Crystal; Space group; Case; expt.; Theory; Result
CaCuO₂; Cmmm, #65; -; CaCuO2 (P4/mmm): band gap 1.5 eV; HSE06; calculated E_gap 0.0 eV
Hf₄CF₃; Pm3̄m, #221; lattice parameters set to Hf₄CN₃ values; -; MS0; electronic density of states near the Fermi level (within about 0.2 eV) 0.407 states/eV per atom
ZrS₂; Fd3̄m, #227; -; ZrS2 (P-3m1): formation enthalpy -135.3 kcal/mol (298 K); WC; heat of formation -1.7 eV atom⁻¹
VPd2; Cmcm; -; -; r2SCAN; heat of formation -0.3 eV atom⁻¹
Mg4S2SeTe; Amm2; -; -; HSE06; calculated direct band gap 2.529 eV
Pb₂SnSSe₂; P3̄m1, #164; (101̄0) biaxial strain, ε = -1%; -; r2SCAN; "c-axis lattice parameter 10.40 angstrom; mass per unit volume 7.279 g/cm³; average nearest-neighbor distance 2.989 angstrom; shortest bond length from Sn to its first coordination sphere 2.998 angstrom; maximum first-shell Sn–neighbour separation r_max 3.010 angstrom; strain perpendicular to the (101̄0) plane 0.897 %"
HfPd; P4/nmm; -; -; SOGGA; electronic density of states near the Fermi level (within about 0.2 eV) 0.819 states/eV per atom
Ba₂ScO₄; I4/mmm, #139; -; -; r2SCAN; volume 17 Å^3/atom
Ta₂TiC₃; P4/nmm, #129; -; -; BEEF-vdW; electronic density of states near the Fermi level (within about 0.4 eV) 0.300 states/eV per atom
Ga5N2PAs2; R3m; -; -; PET-OMAD-S (machine-learned potential); softest optical mode frequency at q = 0 (negative if unstable) 44.31 cm^-1
K4TlF5; I4; on the lattice of Rb4TlF5; -; HISS; calculated E_gap 6.2 eV
Y₂InGaN₄; Amm2, #38; -; -; PET-MAD-S 1.6+D3(BJ) (machine-learned potential); heat of formation -1.0 eV atom⁻¹
YSc₅N₆; P3̄m1, #164; -; -; PBEsol; volume 12 Å^3/atom
Hg4SSeTe2; P-42m; -; -; r2SCAN; "mass per unit volume 7.695 g/cm³; average nearest-neighbor distance 2.676 angstrom; cell parameter a 6.327 angstrom; c-axis lattice parameter 6.300 angstrom; mean Hg-site bond distance (CN = 4) 2.738 angstrom"
W2GeSi3; P4mm; -; -; HSE06; calculated E_gap 0.0 eV
CaSnTe2; C2/m; -; -; optB88-vdW; volume 33 Å^3/atom
AlB2-type ScB2; P6/mmm; -0.8% biaxial strain in the (0001) plane; -; r2SCAN; "electronic density of states near the Fermi level (within about 0.2 eV) 0.282 states/eV per atom; average Fermi velocity 6.332 10⁵ m/s; total energy per atom referenced to zero strain 2.651 meV/atom; mean biaxial stress (tension positive) -4.459 GPa"
TiTaN2; Pmmn; -; -; PBEsol; heat of formation -1.6 eV atom⁻¹
TiOsCoGa; F4̄3m, #216; lattice parameters set to TiFeCoGa values; -; r2SCAN; magnetization M 0.0 Bohr magnetons per atom
HfZrAuCu; Cmm2, #35; -; -; HSE06; calculated E_gap 0.0 eV
1T-MnSe₂; -; -; MnSe2 (P-3m1): saturation moment per atom 1.3 μB (monolayer, film, approximate, MBE-grown on GaSe-seeded GaAs); HSE06; magnetization M 1.0 Bohr magnetons per atom
Hf2TiS2Se4; P3m1; -4.5% biaxial strain in the (0001) plane, other dimensions held; -; PBEsol; electronic density of states near the Fermi level (within about 0.2 eV) 0.201 states/eV per atom
ZrSc; Pmma; 1 + 1 superlattice; -; TM; electronic density of states near the Fermi level (within about 0.4 eV) 1.339 states/eV per atom
V4CrNi; P4/mmm; -; -; SCAN+rVV10; electronic density of states near the Fermi level (within about 0.2 eV) 1.158 states/eV per atom